Simulation summary

DFT-r2SCAN run on tetragonal perovskite O3SnTi finished: nearest-neighbour bond length d(Ti–O) = 1.71 angstrom, nearest-neighbour bond length d(Sn–O) = 2.34 angstrom
DFT-r2SCAN run on CoNi2Pt9 [P4/mmm, No. 123] finished: nearest-neighbour bond length d(Ni–Pt) = 2.70 angstrom, nearest-neighbour Pt–Pt distance = 2.72 angstrom, nearest-neighbour bond length d(Co–Pt) = 2.73 angstrom
DFT-r2SCAN run on Sc3Co3Zn8 [Immm] finished: nearest-neighbour bond length d(Co–Zn) = 2.42 angstrom, nearest-neighbour Zn–Zn distance = 2.45 angstrom, nearest-neighbour Co–Co distance = 2.49 angstrom, nearest-neighbour bond length d(Sc–Co) = 2.69 angstrom, nearest-neighbour bond length d(Sc–Zn) = 2.90 angstrom
r2SCAN+rVV10 run on C10H11CoNO8 [P2_1, No. 4] finished: nearest-neighbour bond length d(H–O) = 0.97 angstrom, nearest-neighbour bond length d(N–H) = 1.02 angstrom, nearest-neighbour bond length d(H–C) = 1.08 angstrom, nearest-neighbour bond length d(C–O) = 1.24 angstrom, nearest-neighbour C–C distance = 1.39 angstrom, nearest-neighbour bond length d(Co–O) = 1.99 angstrom
DFT-r2SCAN run on AlZn5 [Cmmm, No. 65] finished: nearest-neighbour Zn–Zn distance = 2.74 angstrom, nearest-neighbour bond length d(Zn–Al) = 2.75 angstrom
DFT-r2SCAN run on PdAl6Si2 [P-62m] finished: nearest-neighbour bond length d(Al–Si) = 2.50 angstrom, nearest-neighbour bond length d(Pd–Al) = 2.55 angstrom
DFT-r2SCAN run on Ca3Cu2Zn4 [C2/m, No. 12] finished: nearest-neighbour bond length d(Cu–Zn) = 2.45 angstrom, nearest-neighbour bond length d(Ca–Cu) = 3.04 angstrom, nearest-neighbour bond length d(Ca–Zn) = 3.04 angstrom
DFT-r2SCAN run on Hf2NbZn [P4/mmm] finished: nearest-neighbour bond length d(Hf–Nb) = 2.96 angstrom, nearest-neighbour bond length d(Hf–Zn) = 2.96 angstrom